{"formula": "cubic In₄Pt₃Pd", "sg": "Im-3m", "case": "-0.75% uniaxial strain along [110]", "xc": "BLYP", "calculated band gap [eV]": 0.0}